DFT results

r2SCAN meta-GGA gives Sc5SbAs3S (Imm2) a formation enthalpy of -1.6 eV per atom.
TASK gives Ni at the Li position (Ni_Li) in α-Li2O (1 in 32) a net spin magnetisation per cell of 1 μ_B and a maximum site-projected spin moment of 0.996 μ_B.